Calculations on Ba2Y2SbAs in Cmcm with vdW-DF-C09 yield a density of states within about 0.4 eV of the Fermi level of 1.109 states/eV per atom.
Calculations on a slab cut parallel to the (0001) plane of Mo3BaTe3 (thickness ~11 Å, Sr replacing the outermost Ba atoms) with DFT (r2SCAN) yield a work function of 3.39 eV.
Calculations on orthorhombic PtCo4Ir2 in Imm2, no. 44 with DFT (PBEsol) yield a lowest optical phonon at the zone centre (negative if imaginary) of 76.51 cm⁻¹.
Calculations on Ga at the B position (9-fold site) in orthorhombic MoV2B4 in Immm, no. 71 (1/20 substitution) with PET-MAD-S 1.6 (machine-learned potential) yield a substitution energy of 3.07 eV.
With DFT (r2SCAN), we obtain for O at the N position (next to 3 Mg and 3 Mo) in trigonal Mo2ZnMgN4 in P-3m1, no. 164 (1/16 substitution) a substitution energy of -1.07 eV.
Calculations on orthorhombic Fe2V3Nb3 in Fmmm, no. 69 with hybrid DFT (HSE06) (remark: doubtful: it includes the strain energy of another functional's geometry) yield an energy of formation of 0.31 eV per atom.
With DFT (LDA), we obtain for a 2D slab of rhombohedral BiMgSrI in R-3m, no. 166 (2L) a calculated smallest direct gap of 1.292 eV.
With DFT (r2SCAN), we obtain for a (010)-oriented surface of monoclinic AlCuSSe in Cc, no. 9 (3.8 Å thick film) an electron affinity of 3.08 eV.
With MACE-MPA-0+D3(BJ) (machine-learned potential), we obtain for a 2D slab of monoclinic RhInBr6 in C2, no. 5 (1L nanosheet) a cleavage energy of 0.19 J/m².
With DFT (r2SCAN), we obtain for the neutral F interstitial in cubic barium zirconate (40 atoms/cell) a largest shift of a host atom of 0.809 Å.
With RS-DDH, we obtain for Ge at the Ga position (site 2 of 2) in tetragonal manganese gallium selenide in I-4, no. 82 (10% Ge doping) a calculated gap between filled and empty levels of 0.988 eV, a net spin moment of the cell of 24 μB and a largest spin moment on one atom of 4.436 μB.
Calculations on Ir8SiGe3 in Pm with r2SCAN+SOC (remark: doubtful: it includes the strain energy of another functional's geometry) yield an energy of formation of -0.16 eV per atom.
With N12, we obtain for orthorhombic ZnZr2Si in Amm2, no. 38 a density of states within about 0.4 eV of the Fermi level of 0.667 states/eV per atom.
Calculations on a (10-10)-oriented surface of trigonal Cr4Mo3V2 in P-3m1, no. 164 (14.5 Å thick film) with SCAN+rVV10 (remark: doubtful: it includes the strain energy of another functional's geometry) yield a surface energy of 3.61 J/m².
With r2SCAN+rVV10, we obtain for the (100) surface of NaMg2AlS4 in I-42m (15.0 Å film) a surface energy of 0.91 J/m².
With optPBE-vdW, we obtain for SrNiCuSi in R3m (remark: doubtful: it includes the strain energy of another functional's geometry) an energy of formation of -0.38 eV per atom.